First-principles data

[GFN1-xTB (tight binding)] Al4P3As (Amm2), on the lattice of Al4P3Sb (remark: without LO-TO splitting): highest zone-center phonon frequency = 363 cm⁻¹
[r2SCAN meta-GGA] orthorhombic niobium titanium oxide (NbTi3O8) (C222) (remark: doubtful: it includes the strain energy of another functional's geometry): formation energy = -3.23 eV per atom
[Stillinger-Weber (force field)] Cd4Te3Se (P-43m), +1.5% biaxial strain in the (111) plane: lowest optical phonon at the zone centre (negative if imaginary) = 75.88 cm⁻¹
[AM05] rock-salt MgO: shear modulus (Hill average) = 124.5 GPa, Young's modulus (Hill average) = 289.1 GPa, Poisson's ratio (Hill average) = 0.161, longitudinal speed of sound in a polycrystal = 9.394 km/s, transverse speed of sound in a polycrystal = 5.969 km/s, elastic Debye temperature = 920.0 K [experiment: shear modulus 129 GPa (isotropic-solid value), Young's modulus 310 GPa (ceramic, typical value), Poisson's ratio 0.18 (298 K), longitudinal speed of sound 9.68 km/s (periclase, 298 K, isotropic average from elastic moduli), transverse speed of sound 6.051 km/s (rock salt, 298 K, Hill average of single-crystal elastic constants, ultrasonic pulse), Debye temperature 946 K (calorimetric, low-temperature limit)]